First-principles data

HSE predicts that an O vacancy near the interface of amorphous La2O3 on amorphous SiO2 (0.5 Å into the amorphous La2O3 from interface 1) (remark: one site in one model; a nearby site is lower; a lower state of another sort isn't counted; a lower structure may be missing; this method missed its lab check) has a +2/+1 trap level above the valence band edge of amorphous La$_2$O$_3$ of 1.19 eV.